Calculated properties

| Formula | System | Theory | Result |
|---|---|---|---|
| intermediate in the aqueous cleavage of the Si-C bond of Si(OSiH3)(OH)2-CH3 (a cluster model of a low-k organosilicate) by F⁻ with NH4⁺ | 3 further explicit waters, etchant at 1 mol/L, its parts already together, associative path; at this point: adduct | ωB97M-V/SMD//B3LYP-D4 | Wiberg index of the scissile Si–C bond to the leaving group 0.77; net atomic charge of the silicon centre from intrinsic atomic orbitals 1.81 e; q_IAO(leaving C) -0.92 e; Wiberg bond order of the new Si–F bond 0.45 |
| transition state in the aqueous cleavage of the Si-C bond of Si(OH)3-CH3 (a cluster model of a low-k organosilicate) by water | 1 further explicit water, in pure water, direct path with no adduct; at this point: Si-O forms, Si-C breaks and H transfer | ωB97M-V/SMD//B3LYP-D4 | Wiberg index of the scissile Si–C bond to the leaving group 0.37; net atomic charge of the silicon centre from intrinsic atomic orbitals 1.87 e; q_IAO(leaving C) -0.96 e; WBI of the forming Si–O bond 0.52 |
| second intermediate in the aqueous cleavage of the Si-C bond of Si(OH)2F-CH2SiH3 (a cluster model of SiC or SiCO) by two HF | 3 further explicit waters, etchant at 1 mol/L, its parts already together, associative path; at this point: adduct | ωB97M-V/SMD//B3LYP-D4 | Wiberg index of the scissile Si–C bond to the leaving group 0.71; net atomic charge of the silicon centre from intrinsic atomic orbitals 1.87 e; q_IAO(leaving C) -1.11 e |
| the first intermediate in the aqueous cleavage of the Si-C bond of SiF3-CH2NH2 (a cluster model of a low-k film, as made or after a plasma) by OH⁻ | 3 further explicit waters, etchant at 1 mol/L, associative path; at this point: adduct | ωB97M-V/SMD//B3LYP-D4 | Wiberg index of the scissile Si–C bond to the leaving group 0.72; net atomic charge of the silicon centre from intrinsic atomic orbitals 1.90 e; q_IAO(leaving C) -0.60 e; Wiberg bond order of the new Si–O bond 0.71 |